First-principles data

1. Ag2PbF6 (P-1): DFT-HSE06 maximum absolute site-projected moment within Ag spheres 0.57 Bohr magnetons
2. Li3FeAl2O6 (C2/m): r2SCAN+U electron occupation of the 3d subshell per iron atom 5.7, Fe 3d-band center vs. VBM (occupied states) -5.63 eV, electron occupation of the 3p subshell per aluminum atom 0.7, Al 3p-band center vs. VBM (occupied states) -4.12 eV, electron occupation of the 2p subshell per oxygen atom 5.2, O 2p-band center vs. VBM (occupied states) -2.82 eV
3. Ca3PdGa3Ge2 (P-62m): DFT-r2SCAN modulus of rigidity 46.7 GPa, E 114 GPa, Poisson ratio 0.22, D_calc 5.30 g cm⁻³, bulk modulus −V(∂P/∂V) 66.6 GPa, universal anisotropy factor AU 0.25
4. Ca2Ru2Ge2C (C2/m): DFT-r2SCAN average interband dielectric loss factor ε″ over the 800–2500 nm band 19
5. FrBS2 (R-3c): r2SCAN+rVV10 mean Fr Bader volume 44.2 Å^3, mean B Bader volume 4.9 Å^3, mean S Bader volume 36.8 Å^3
6. Ni6SnTe2 (I4mm): DFT-r2SCAN mean Ni Bader volume 12.0 Å^3, mean Sn Bader volume 15.2 Å^3, mean Te Bader volume 24.4 Å^3
7. K2ZrTeSe2 (Cmcm): r2SCAN+rVV10 electron occupation of the 3p subshell per potassium atom 6.0, K 3p-band center vs. VBM (occupied states) -14.02 eV, electron occupation of the 4d subshell per zirconium atom 2.8, electron occupation of the 5s subshell per tellurium atom 1.8, Te 5s-band center vs. VBM (occupied states) -9.87 eV, electron occupation of the 5p subshell per tellurium atom 4.8
8. VFeP (Pnma): DFT-r2SCAN largest spin magnetic moment in an atom-centered sphere 0.66 Bohr magnetons
9. C6H12O14P2Zn (P-1): r2SCAN+rVV10 density-of-states mass of conduction electrons 7.1 m_e, NC (300 K) 4.7e+20 cm^-3, energy distance from the lowest conduction band to the next 0.29 eV, hole effective mass 9.9 m_e, mh* (DOS) 7.6 m_e, effective density of states in the valence band at room temperature 5.3e+20 cm^-3
10. CsNpBr6 (R-3m): r2SCAN+rVV10 mh* (ab plane) 3.8 m_e, hole mass parallel to the c-axis 13 m_e
11. SrNi2P3 (P21/c): r2SCAN shifted to the HSE06 gap theoretical optical absorption onset relative to Eg 0.12 eV, E_onset (direct absorption, α = 10/μm) 0.73 eV, α at 589 nm (direct transitions only) 42 per μm, ideal solar cell efficiency η (thickness L = 0.5 μm, direct absorption) 9.1 %
12. ScNpO4 (Cmmm): r2SCAN shifted to the HSE06 gap RI at 589 nm (along a) 2.23, n (E ∥ b, λ = 589 nm) 2.02, nc(589 nm) 2.47